Simulation summary

Within DFT (PBE), PtPdAlZn in Fmmm (remark: doubtful: it includes the strain energy of another functional's geometry) is found to have a mixing energy relative to PtPdZn₂ and PtPdAl₂ in the Pmmm structure of -8.479 meV atom⁻¹.